{"compound": "TiTe on H-terminated diamond(110)", "method": "DFT-r2SCAN", "interfacial energy per unit area (γ_int) [J/m²]": -0.36}
{"compound": "Lu/Si(001) contact", "method": "DFT-r2SCAN", "interfacial energy per unit area (γ_int) [J/m²]": -2.14}